We ran r²SCAN on an O vacancy with added F near the Al2O3/In0.5Ga0.5As(110) interface (interface 1: top In0.5Ga0.5As(110) face/a-Al2O3, site 0.3 Å into the Al2O3) (remark: one site in one model; shallow levels aren't counted) and found that its q (E_VBM ≤ EF ≤ E_CBM, In0.5Ga0.5As) is 1 e.
When an In vacancy near the interface of pseudomorphic In0.5Ga0.5As on InP(001) (6.7 Å deep in InP, measured from interface 1, 4-fold coordinated by P) is calculated with r²SCAN (remark: one site in one model; shallow levels aren't counted; the defect moves or rebonds away from this site), the q (E_VBM ≤ EF ≤ E_CBM, In0.5Ga0.5As) is 1 e.